Calculated properties

perturbation theory (r2SCAN) predicts that orthorhombic CsAlSb₄ (cesium aluminum antimonide) (Pnma) (temperature: 600, bands: hse06, carriers: electrons, doping: 19) has an ε_∞ (AMSET input) of 9.9.

Boltzmann equation in r2SCAN+rVV10 predicts that orthorhombic ordered Mg₀.₇₅Cd₀.₂₅Po (Pmn2₁) has a relative coherence contribution to the lattice thermal conductivity at 300 K (BTE, r2SCAN) of 4.50 %, a ratio of κ_L in the most conductive direction to that in the least conductive at 300 K (Boltzmann transport, r²SCAN) of 1.32, a 300 K lattice thermal conductivity (LTC) in the lowest-κ direction from r2SCAN Boltzmann transport calculations of 1.80 W m⁻¹ K⁻¹, a mean fractional phonon linewidth ⟨Γ/ω⟩ at T = 300 K from vdW-corrected r²SCAN of 2.2 % and a lattice thermal conductivity (κ_xx + κ_yy + κ_zz)/3 at 300 K (r2SCAN, BTE) of 2.06 W m⁻¹ K⁻¹.

r2SCAN meta-GGA predicts that the (0001) surface of Sc2TaB6 (P6/mmm) has an E_surf of 3.33 J/m2.

r2SCAN meta-GGA predicts that monoclinic SrCu₄Zn₂ intermetallic (P2₁/c) has a calculated bandgap energy of 0.00 eV.